crystal  symmetry  system  method  remark  result
a shorted capacitor of tetragonal (P4mm) BaTiO3 (001) between Ir-ended IrAl(001) electrodes  -  17 cation planes thick, ending in BaO, CsCl-type IrAl strained to fit the film, abrupt single-domain model  r²SCAN+rVV10  this method missed its lab check; the electrode is strained by up to 6.2%; carriers spilled into the film in r2SCAN+rVV10, so barriers and fields reflect a pinned band edge, not the interface; includes any change in the interface's bonding  change in electron Schottky barrier height on polarization reversal (P away from minus toward the electrode) -1.00 eV; change in electron Schottky barrier height on polarization reversal, scaled to a thick film (P away from minus toward the electrode) -0.80 eV; λ_eff -0.102 angstrom
wurtzite AlN with Be on 25% of the cation sites and Ti on 25% of the cation sites  -  stress-free, one quasi-random Al24Be12Ti12N48 cell  r²SCAN+rVV10  this method missed its lab check; linear only in small strains  k_t^2 11.9 %
gas-phase dissociative ionization e⁻ + PhSH → Ph + SH⁺ + 2 e⁻  -  parent molecule: benzenethiol  PBE0-D3(BJ)//ωB97X-D3(BJ)  not checked against measurements  0 K thermochemical threshold energy 14.04 eV
Ge substituting for one W atom at a depth of 1.5 Å in W(100)  -  -  rev-vdW-DF2  this method missed its lab check on pure metals  substitution energy of Ge for W relative to bulk Ge and bulk W 1.13 eV; energy of the impurity at this site relative to the same kind of site 4.6 Å deep (negative means more stable here) -0.37 eV
bare Co(0001) slab  -  reaction CoCp2 → Co(C5H5)* + C5H5* (CoCp2 = bis(cyclopentadienyl)cobalt) at a full inhibitor layer of (dimethylamino)trimethylsilane (bound by SiMe3(NMe2) → SiC5H14N* + ½ H2; 2.0 per nm²), less one molecule per cell,, 1.47 nm² slab cell, gas phase at 10 Pa  transition-state theory on rev-vdW-DF2//r²SCAN+rVV10  not checked against measurements; from a constrained structure, not a true saddle; the inhibitors move aside, over an unknown barrier; with estimated vibrations  log10(r_net / s⁻¹) per site at 150 °C, competing reactions neglected -2.6; log10(r_net / s⁻¹) per site at 250 °C, competing reactions neglected -2.1; log10(r_net / s⁻¹) per site at 350 °C, competing reactions neglected -1.9
monoclinic ZrO2  P21/c  Ar migration by the interstitial mechanism, path: the lowest for long-range travel within one plane, charge 0  r²SCAN  not checked against measurements  E_mig 2.40 eV; migration volume (positive if pressure raises the barrier) 10.2 Å³; dE_m/dε for in-plane biaxial strain, (001) plane (ε > 0 in tension) -219 meV/%; strain derivative of the migration barrier for uniaxial stress along [100] (tensile strain positive) -73 meV/%
gaseous GaEt2  -  name: diethylgallium  ωB97M-V without VV10//ωB97X-D3(BJ)  not checked against measurements  mean electronic polarisability at zero frequency 13.9 Å³
SiH₄(ad) + F(ad) → SiH₃(ad) + HF(ad) on TiSi₂(021) (C49 phase, Si termination, a < c < b)  -  -  r²SCAN+rVV10//rev-vdW-DF2  the same calculation in rev-vdW-DF2 missed its lab check; a lower path, on which other bonds change too, may exist  E_a relative to separately adsorbed reactants 1.47 eV